When BaMgSi (P4/nmm) is calculated with r2SCAN, the density is 3.71 g/cm³, the E_hull (compound itself excluded from the hull) is -98 meV/atom, the cohesive energy is 3.28 eV/atom and the density of states at the Fermi energy is 0.08 per eV per atom. As measured, it has a density of 3.76 g/cm³ (anti-PbFCl type, from cell volume, X-ray).
We ran r²SCAN+rVV10 on trigonal PtAu2In2 (P-3m1) and found that its density is 13.17 g/cm³, its cohesive energy is 3.98 eV/atom and its density of states at the Fermi energy is 0.311 per eV per atom.
When Heusler YPd2In is calculated with PBE, the density is 8.79 g/cm³, the E_hull (compound itself excluded from the hull) is -21 meV/atom, the cohesive energy is 4.30 eV/atom and the density of states at the Fermi energy is 0.52 per eV per atom.
We ran r²SCAN+rVV10 on AuCl (I41/amd) and found that its density is 7.95 g/cm³, its E_hull (compound itself excluded from the hull) is 10 meV/atom and its cohesive energy is 2.87 eV/atom. In experiments on it, the density is 7.6 g/cm³ and the cohesive energy is 129.2 kcal/mol (298 K).
When orthorhombic potassium dihydrogen vanadate (Fdd2) is calculated with r2SCAN, the density is 2.41 g/cm³, the E_hull (compound itself excluded from the hull) is 18 meV/atom and the cohesive energy is 4.66 eV/atom.
We ran r2SCAN on cubic Pb3CdF8 (Pm-3m) and found that its density is 7.61 g/cm³, its E_hull (compound itself excluded from the hull) is 14 meV/atom and its cohesive energy is 3.91 eV/atom.
We ran PBE on SrAl2 (Imma) and found that its density is 3.11 g/cm³, its E_hull (compound itself excluded from the hull) is -8 meV/atom, its cohesive energy is 3.09 eV/atom and its density of states at the Fermi energy is 0.26 per eV per atom. As measured, it has a density of 3.12 g/cm³ (orthorhombic).
When CrB (Cmcm) is calculated with r2SCAN, the density is 6.31 g/cm³, the E_hull (compound itself excluded from the hull) is 8 meV/atom and the cohesive energy is 5.25 eV/atom. As measured, CrB (Cmcm) has a density of 6.11 g/cm³ (orthorhombic (ξ), X-ray density).
We ran r2SCAN on tetragonal Sr2BeGe2O7 (P-421m) and found that its density is 4.56 g/cm³, its E_hull (compound itself excluded from the hull) is -8 meV/atom and its cohesive energy is 5.53 eV/atom.
We ran r2SCAN on Tb2Ni2Sn (Immm) and found that its density is 9.28 g/cm³, its E_hull (compound itself excluded from the hull) is 12 meV/atom and its density of states at the Fermi energy is 0.59 per eV per atom.
We ran r²SCAN+rVV10 on LuAlO3 (P63/mmc) and found that its density is 7.40 g/cm³, its E_hull (compound itself excluded from the hull) is 91 meV/atom and its cohesive energy is 6.97 eV/atom. Experimentally, LuAlO3 (Pnma) has a density of 8.4 g/cm³ (298 K, Ce-activated).
When orthorhombic Ga4SbAs3 (Pmc21) is calculated with r²SCAN+rVV10, the density is 5.44 g/cm³, the E_hull (compound itself excluded from the hull) is 23 meV/atom and the cohesive energy is 3.37 eV/atom.